Computed values

C2CdMg3Ti3 (R3m, #160) / DFT (r2SCAN) / magnetic moment 0.00 μ_B/atom
C3Hf4Zn2 (R-3m, #166) / DFT-PBEsol / magnetic moment 0.00 μ_B/atom
LuRbTe3Zn (Cmcm, #63) / r2SCAN+rVV10 / magnetic moment 0.00 μ_B/atom
Zr2TlN (R-3m) / DFT (r2SCAN) / magnetic moment 0.00 μ_B/atom
LaY (P-6m2, #187) / DFT-PBE / magnetic moment 0.00 μ_B/atom
tetragonal Bi2Nb2O9Pb / r2SCAN+rVV10 / magnetic moment 0.00 μ_B/atom
B31 GeRh / DFT (r2SCAN) / magnetic moment 0.00 μ_B/atom
tetragonal CaO3Ti perovskite / rev-vdW-DF2 / magnetic moment 0.00 μ_B/atom
Pt8Si3 (I4/mcm, #140) / DFT (r2SCAN) / magnetic moment 0.00 μ_B/atom
NaAlGeO4 (Pc) / DFT (r2SCAN) / magnetic moment 0.00 μ_B/atom
Al6Sc (Cmmm, #65) / DFT (r2SCAN) / magnetic moment 0.00 μ_B/atom
Lu2O6Te (P321, #150) / DFT (r2SCAN) / magnetic moment 0.00 μ_B/atom
KPZn (P-6m2, #187) / DFT (r2SCAN) / magnetic moment 0.00 μ_B/atom
Be2SeTe (Pna21, #33) / hybrid DFT (HSE06) / magnetic moment 0.00 μ_B/atom
fluorite-type Cl2Sr (Fm-3m, #225) / DFT (r2SCAN) / magnetic moment 0.00 μ_B/atom
Au2OsTi2 (I4/mmm, #139) / r2SCAN+rVV10 / magnetic moment 0.00 μ_B/atom
BRh2Ta (Pnma, #62) / DFT (r2SCAN) / magnetic moment 0.00 μ_B/atom
As3BaTh2 (P-3m1, #164) / DFT (r2SCAN) / magnetic moment 0.00 μ_B/atom
AlCu4Y (Cmmm, #65) / DFT (r2SCAN) / magnetic moment 0.00 μ_B/atom
AcLuPt (P4/nmm, #129) / r2SCAN+rVV10 / magnetic moment 0.00 μ_B/atom
InLa6N3 (Amm2, #38) / DFT-PBE / magnetic moment 0.00 μ_B/atom
BBr2Zr2 (R-3m, #166) / r2SCAN+D4 / magnetic moment 0.00 μ_B/atom
Lu2Ru (I4/mcm, #140) / DFT-PBE / magnetic moment 0.00 μ_B/atom
Er2CdS4 (Fd-3m) / DFT (r2SCAN) (remark: 4f moments left out) / magnetic moment 0.00 μ_B/atom